Computed values

formula & space group & theory & result \\
\hline
C12H20N6O2 & P-1 & r2SCAN+rVV10 & elastic constant (C45) 1.9 GPa; elastic constant (C46) 1.0 GPa; elastic constant (C56) -1.2 GPa \\
Bi2CuScS5 & Cmc2_1 & DFT (r2SCAN) & elastic constant (C44) 26.6 GPa; elastic constant (C55) 24.8 GPa; elastic constant (C66) 15.3 GPa \\
V4CrMn3 & P4/mmm & DFT (r2SCAN) & elastic constant (C11) 237 GPa; elastic constant (C12) 27.2 GPa; elastic constant (C13) 23.5 GPa; elastic constant (C33) 276 GPa; elastic constant (C44) 70.1 GPa; elastic constant (C66) 71.4 GPa \\
YPd2Au6 & C2/m & DFT (r2SCAN) & elastic constant (C44) 38.1 GPa; elastic constant (C55) 42.0 GPa; elastic constant (C66) 56.3 GPa; elastic constant (C15) 2.2 GPa; elastic constant (C25) -0.1 GPa; elastic constant (C35) 2.9 GPa \\
Ti2SbS6 & C2/m & r2SCAN+rVV10 & elastic constant (C46) 25.4 GPa \\
Zn2FeWO6 & P1 & r2SCAN+U & elastic constant (C45) -0.3 GPa; elastic constant (C46) 6.8 GPa; elastic constant (C56) 0.8 GPa \\
NiP2O7 & P-1 & r2SCAN+U & elastic constant (C45) 1.8 GPa; elastic constant (C46) 10.3 GPa; elastic constant (C56) -2.0 GPa \\
Y2RhAl8 & P4/mmm & DFT (r2SCAN) & elastic constant (C11) 195 GPa; elastic constant (C12) 37.9 GPa; elastic constant (C13) 45.2 GPa; elastic constant (C33) 194 GPa; elastic constant (C44) 74.5 GPa; elastic constant (C66) 62.0 GPa \\